Sr2CaO3 [P-3m1] was studied in DFT-PBEsol, where its highest Gamma-point phonon wavenumber of the calculated cell equals 466.3 cm-1.
Ag2MnSbS4 [I-42m] was studied in MACE-MPA-0 (machine-learned potential), where its highest Gamma-point phonon wavenumber of the calculated cell equals 254.5 cm-1.
Within DFT (r2SCAN), YSeF [P4/nmm] is found to have a highest Gamma-point phonon wavenumber of the calculated cell of 323.8 cm-1.
BaSrFeTaO6 [F-43m] was studied in DFT (r2SCAN) (remark: not the ground state), where its highest Gamma-point phonon wavenumber of the calculated cell equals 821.8 cm-1, its largest local magnetic moment (spin contribution) equals 4.086 μB and its enthalpy of mixing ΔH_mix from the Fm-3m end members Ba2FeTaO6 and Sr2FeTaO6 equals 6.248 meV atom⁻¹.
Within DFT-PBEsol, thallium(I) arsenate [P63] is found to have a highest Gamma-point phonon wavenumber of the calculated cell of 772.0 cm-1.
Within MACE-MPA-0 (machine-learned potential), BaSrZr2O6 [I-42m] is found to have a highest Gamma-point phonon wavenumber of the calculated cell of 744.8 cm-1.
ScHf5 [P-62m] was studied in PET-OMAD-S (machine-learned potential), where its highest Gamma-point phonon wavenumber of the calculated cell equals 199.6 cm-1.
Within DFT (r2SCAN), ordered Mg0.5Zn0.5Cl2 [I-4] is found to have a highest Gamma-point phonon wavenumber of the calculated cell of 372.7 cm-1.
Within r²SCAN+D3(BJ), GaSbSe [Pm] is found to have a highest Gamma-point phonon wavenumber of the calculated cell of 268.2 cm-1.
Within HSEsol, Rb2LiSb [Cmcm] is found to have a highest Gamma-point phonon wavenumber of the calculated cell of 447.6 cm-1.
Within DFT (r2SCAN), AuCuInGaTe3Se [P1] (remark: doubtful: this method may have relaxed the cell to another structure than the given one) is found to have a highest Gamma-point phonon wavenumber of the calculated cell of 226.1 cm-1.
Mn3ReGa4Si4 [I4mm] was studied in DFT (r2SCAN), where its highest Gamma-point phonon wavenumber of the calculated cell equals 463.2 cm-1 and its enthalpy of mixing ΔH_mix from the P4/nmm end members ReGaSi and MnGaSi equals 19.63 meV atom⁻¹.